Simulation summary

| Compound | System | Method | Remark | Binding energy E_b of the hafnium 4f7/2 level with respect to the vacuum level of the surface without adsorbates (calibrated to one measured line) [eV] |
|---|---|---|---|---|
| fluorinated monoclinic HfO2(-111), with 18.3 F per nm² | surface Hf atom (bonded to 3 O and 4 F, and to O of the adsorbate; 2.1 Å below the adsorbate-free surface's top heavy atom) beside intact adsorbed MeOH, coverage 0.76 per nm² | r²SCAN ΔSCF on r²SCAN+rVV10 geometries | its lab check passed, but had no case like this; the surface is metastable, as it has a lower form; its calibration, in a metal, may not carry over; a bond of the surface opens; less sure for a transition metal in a compound | 24.82 |